Simulation summary

Q: What does DFT (r2SCAN) give for tetragonal CdZnSiTe₄ (I-4)?
A: The volume is 31.6 Å³/atom.